DFT results

formula; case; method; remark; result
In-Ga-O in the amorphous phase (In:Ga at. ratio 2:1); "In atom (bonded to 5 O; 3.90 Å from the defect) at an O vacancy (charge +2; the missing O was bonded to 4 In; nearest metals In at 2.3 Å, In at 2.4 Å, In at 2.5 Å, In at 2.8 Å and In at 3.0 Å)"; HSE06 on r2SCAN geometries; "such values missed their lab check, which had only other elements; a learned potential made the glass"; ¹¹⁵In nuclear quadrupole coupling constant (C_Q) -116 MHz
In-Zn-O in the amorphous phase (In:Zn at. ratio 5:1); "In atom (bonded to 4 O and 1 H; to 5 O without the defect; 1.99 Å from the defect) at an O vacancy with one H 3.7 Å away (charge -1; as H on metal; the missing O was bonded to 3 In; the metals nearest to the vacant site are In at 1.9 Å, In at 2.0 Å, In at 2.4 Å, In at 2.7 Å and Zn at 4.0 Å)"; LAK on r2SCAN geometries; "such values missed their lab check, which had only other elements; a learned potential made the glass; the structure isn't a minimum in HSE06; it may ionize in a larger cell; metals trap two of the electrons, and in HSE06 such forms are almost never as stable as charge +1"; ¹¹⁵In nuclear quadrupole coupling constant (C_Q) 188 MHz
amorphous In-Zn oxide (In:Zn = 2:1); In atom (bonded to 6 O at 2.12 to 2.27 Å), defect-free, quenched sample 5; HSE06 on r2SCAN geometries; "such values missed their lab check, which had only other elements; a learned potential made the glass"; ¹¹⁵In nuclear quadrupole coupling constant (C_Q) -155 MHz
amorphous In-Ga oxide (In:Ga = 3:1); "In atom (bonded to 5 O; to 6 O without the defect; 2.23 Å from the defect) at an O vacancy (charge +2; the missing O was bonded to 3 In and 1 Ga; nearest metals In at 2.2 Å, Ga at 2.2 Å, In at 2.3 Å, In at 2.5 Å and In at 3.3 Å)"; r2SCAN; "such values missed their lab check, which had only other elements; a learned potential made the glass; the structure isn't a minimum in HSE06"; "¹¹⁵In nuclear quadrupole coupling constant (C_Q) 324 MHz; EFG tensor asymmetry 0.17"